## F3 I1 (Cmc2_1), +3% shear strain between [001] and [010]
rev-vdW-DF2 results
m_e*: 3.01 mₑ

## Al3 N8 Ta3 (P-6), at 10 GPa
DFT (LDA) results
m_e*: 0.79 mₑ

## Cd2 Mg1 Te4 Zn1 (Cm)
DFT (LDA) results
m_e*: 0.09 mₑ

## Ba1 O6 Sr1 Zr2 (Amm2)
DFT (LDA) results
remark: doubtful: the result may have an error that comes from the set-up or the analysis
m_e*: 0.50 mₑ

## ilmenite-type CdTiO3
DFT-PBEsol results
m_e*: 2.18 mₑ

## Cu2 Ge1 Pb1 S4 (I-4), -1.2% biaxial strain in the (001) plane
DFT (r2SCAN) results
m_e*: 0.48 mₑ

## Sc2GaAlO6 (P-6m2)
DFT-PBE results
m_e*: 0.56 mₑ

## CLYC (Cs2LiYCl6)
GLLB-SC results
m_e*: 1.29 mₑ

## Mo3 S3 Se5 W1 (P3m1), +0.8% biaxial strain in the (0001) plane
GFN1-xTB (tight binding) results
m_e*: 1.04 mₑ

## Bi1 Nb1 O6 Pb2 (Amm2), -3% biaxial strain in the (010) plane
RPBE results
remark: doubtful: it relaxed to a cell whose proportions differ from the given one's by over 8%
m_e*: 0.50 mₑ

## Hf1 La1 N1 O2 (Pmma)
DFT (r2SCAN) results
m_e*: 0.58 mₑ

## LiCuCl2 (P4/mmm)
r2SCAN+rVV10 results
m_e*: 0.31 mₑ

## β-Ge3N4 (P6_3/m)
DFT-PBE results
m_e*: 0.23 mₑ

## Mg1 Se3 Zn2 (P3m1)
DFT (LDA) results
m_e*: 0.12 mₑ

## As2 Pb1 S4 (Pnma), -0.75% uniaxial strain along [001]
DFT-PBE results
m_e*: 0.27 mₑ

## Cu2 In1 O4 Sc1 (C2/m), +2% uniaxial strain along [001]
DFT-PBEsol results
m_e*: 0.51 mₑ